DFT results

vdW-DF2 run on Ni₂O₅Sr₃ (space group Immm, No. 71), +2.4% biaxial strain in (100), no Poisson relaxation finished: net magnetic moment μ = 0.16 μB per atom
DFT-r2SCAN run on AlCu₂Mn Heusler alloy finished: net magnetic moment μ = 0.96 μB per atom [lab value: saturation moment per atom 1 μB (extrapolated to 0 K)]
DFT-PBEsol run on N₃Ti₂Zr (space group P3̄m1, No. 164), ε_biax = -1.5% in the (0001) plane finished: volume = 10.0 Å3/atom
PBE+D3 run on Ga2AsSb (space group P3m1) finished: volume = 26.2 Å3/atom